DFT results

With TASK, we obtain for an O vacancy with added 2 H near the interface of SiO2 on Si0.5Ge0.5(001) strained to Si (z = 0.3 Å into Si0.5Ge0.5, with z = 0 at interface 1) (remark: one site in one model; shallow levels aren't counted) a stable charge across the gap of Si0.5Ge0.5 of 0.00 e.

Calculations on Ge on Si's site near the interface of pseudomorphic Si0.5Ge0.5 on Si(001) (0.7 Å into the Si from interface 1, at a site bonded to 1 Ge + 3 Si) with r2SCAN (remark: one site in one model; shallow levels aren't counted) yield a stable charge across the gap of Si0.5Ge0.5 of 0.00 e.